With SevenNet-0 (machine-learned potential), we obtain for silver palladium lead oxide (Ag2PdPbO4) (I-4m2) a cell volume per atom of 14.3 Å^3/atom.